{"compound": "HfNiGa(10-10) surface", "space_group": "P-62m, No. 189", "system": "17.6 Å thick film", "method": "optB88-vdW", "remark": "doubtful: it includes the strain energy of another functional's geometry", "specific surface energy [J m⁻²]": 2.30}
{"compound": "LiNbO2", "space_group": "P63/mmc", "system": "Co substituting for Nb, 1 in 8", "method": "DFT (r2SCAN)", "theoretical E_LUMO − E_HOMO [eV]": 0.193}
{"compound": "ZrICl", "space_group": "C2/m, No. 12", "system": "Br_Cl, Br doping level: 12.5%", "method": "r2SCAN+D3(BJ)", "lattice constant a [Å]": 14.93, "cell length b [Å]": 3.580, "c-axis length [Å]": 6.416, "⟨d⟩ from the doped site to its 3 NNs [Å]": 2.812, "atomic volume change ΔΩ/Ω_0 [%]": 1.076}
{"compound": "NiYb(010) surface", "space_group": "Pnma, No. 62", "system": "7.8 Å thick film", "method": "DFT (r2SCAN)", "workfunction [eV]": 3.14}
{"compound": "RbScS2O8", "space_group": "P-3, No. 147", "system": "neutral H_i, 36 atoms per supercell", "method": "hybrid DFT (HSE06)", "net spin magnetization integrated over the cell [Bohr magnetons]": 1}
{"compound": "wurtzite ZnSe", "space_group": "P63mc", "system": "Ge substituting for Zn, 1 in 18", "method": "DFT (PBEsol)", "ΔE_sub [eV]": 1.87}
{"compound": "Zn7S3Te4", "space_group": "Imm2, No. 44", "method": "DFT (r2SCAN)", "m_h* (harmonic average over directions) [m0]": 0.289}
{"compound": "Ca4ZrPd5", "space_group": "P4/mmm, No. 123", "method": "DFT (PBEsol)", "lowest optical phonon frequency at Γ (imaginary shown as negative) [cm-1]": 36.19}
{"compound": "MgRh2Zn2", "space_group": "P4/mbm, No. 127", "method": "PET-OMat-S (machine-learned potential)", "elastic tensor component C44 [GPa]": 74.91, "Poisson's ratio (Voigt–Reuss–Hill average)": 0.334, "aggregate compressional wave velocity V_P [km/s]": 4.972, "transverse elastic wave velocity in the polycrystal [km/s]": 2.481, "Debye temperature derived from elastic moduli [K]": 335.6}
{"compound": "Rb10CuAuO4Te2", "space_group": "I4/mmm", "method": "BEEF-vdW", "formation enthalpy [eV atom⁻¹]": -1.09}
{"compound": "Cr2WMoN4", "space_group": "P-6m2", "method": "DFT (r2SCAN)", "formation enthalpy [eV atom⁻¹]": -0.47}
{"compound": "LaIr2GeP", "space_group": "Cmme, No. 67", "system": "Si_Ge, 1 of 6 replaced", "method": "hybrid DFT (HSE06)", "ΔE_sub [eV]": -0.54}